Calculated properties

MgCd3O4 (P-43m) was studied in r2SCAN, where its high-frequency dielectric constant ε∞ (r2SCAN) equals 4.86.
The (331) face of Sc2RuAu (Fm-3m) was studied in r2SCAN+rVV10, where its surface energy per unit area equals 1.81 J m-2.
YRh4Ga3 (P4/mmm) was studied in r2SCAN, where its bulk modulus B equals 175 GPa.
MgTiRh (P4/nmm) (compare: mixture) was studied in RPBE, where its GGA-RPBE atomic volume equals 17.03 A^3/atom and its E_form (GGA-RPBE) equals -0.557 eV atom⁻¹.
Within RPBE, the (10-14) face of Mo15Se19 (R-3c) is found to have a RPBE adsorption energy of CO of -1.16 eV.
Ba3NiO4 (R-3c) was studied in r2SCAN+rVV10, where its heat of formation equals -2.43 eV atom⁻¹.
Within TASK, tetragonal zinc orthotitanate is found to have a calculated electronic band gap of 3.15 eV. As measured, Zn2TiO4 (cubic inverse spinel, Fd-3m) has an optical gap of 3.56 eV (direct Tauc plot, phase assigned within multiphase powder, diffuse reflectance Tauc plot).
Within r2SCAN, the (110) face of Ti3GeO8 (C222) is found to have a surface energy per unit area of 1.02 J m-2.
Within r2SCAN+rVV10, the (212) surface of ErAgSn2 (P4/mmm) is found to have a surface energy per unit area of 1.05 J m-2.
Li2MgZnN2 (R3m) was studied in HSE06, where its calculated minimum direct band gap equals 2.64 eV, its calculated density equals 3.69 g/cm^3 and its E_compound − E_competing phases equals -3 meV per atom.
Within r2SCAN, Ba2MgTeO6 (Fm-3m) is found to have a magnetic moment of 0.00 μB per atom.
Within HSE06, NiTiTeO6 (P42nm) is found to have a calculated electronic band gap of 3.77 eV.
KSbTe2 (R-3m) was studied in r2SCAN+rVV10, where its magnetic moment equals 0.00 μB per atom.
Li12Pa3IrSe16 (P1) was studied in r2SCAN, where its calculated density equals 5.40 g/cm^3, its E_compound − E_competing phases equals 62 meV per atom and its E_coh equals 3.99 eV atom⁻¹.
Within r2SCAN, the (111) surface of Sc2NiSi3 (Fmmm) (no spin) is found to have a workfunction of 4.31 eV.
Sr3ZnON2 (P4/mmm) was studied in r2SCAN+rVV10, where its heat of formation equals -1.41 eV atom⁻¹.
Within r2SCAN+rVV10, NaSrSnNbO6 (P21) is found to have a volume of 12.5 A^3/atom.
Within PBEsol, TiMo2AlC2 (P63/mmc) is found to have a G of 140 GPa and a Young's modulus of 351 GPa.
Within r2SCAN, harmonic, NiAs-type titanium(II) sulfide is found to have a lowest zone-center optical phonon frequency from r2SCAN (imaginary modes shown as negative) of 244 1/cm, a max. phonon frequency at q = 0 (r2SCAN, without NAC) of 347 1/cm, a lowest wavenumber of the cell-doubling phonons calculated with r2SCAN (negative if imaginary) of 66 1/cm, a r2SCAN imaginary soft-mode frequency (most negative value, 0 if none) of 0 1/cm, a maximum phonon wavenumber at the r2SCAN level of 381 1/cm and a mean vibrational frequency from the r²SCAN functional of 259 1/cm.
The (001) face of Pd5ZnS (P4/mmm) was studied in RPBE, where its RPBE ΔE_ads(*O) equals 1.32 eV, its RPBE adsorption energy of OH equals 0.90 eV and its RPBE-calculated ΔE_ads(O) − ΔE_ads(OH) equals 0.42 eV.
Within r2SCAN+rVV10, Sc2InSe (P63/mmc) is found to have a particle elongation (Gibbs–Wulff construction) of 1.73, an equilibrium crystal shape (ECS) flatness of 1, a dominant facet family's share of the equilibrium crystal shape (ECS) area of 53 %, a mean specific surface energy of the Wulff polyhedron of 1.04 J m-2, an energy of formation for a particle 5 nanometres in size of -0.957 eV atom⁻¹ and a Wadell sphericity of the Wulff polyhedron of 0.90.
Within r2SCAN, a neutral O vacancy (V(O)) in pyrophanite (manganese(II) titanate) (R-3) (under oxygen-rich conditions) is found to have a formation energy E_f of 5.86 eV.
Within the RPA on the rivals' mixture (on r2SCAN's orbitals), Ti4GaN2 (Cmcm) is found to have a RPA energy with respect to decomposition products of 36 meV per atom.
NiSi16N31 (R3) was studied in r2SCAN, where its calculated density equals 4.34 g/cm^3, its E_compound − E_competing phases equals 516 meV per atom and its E_coh equals 5.23 eV atom⁻¹.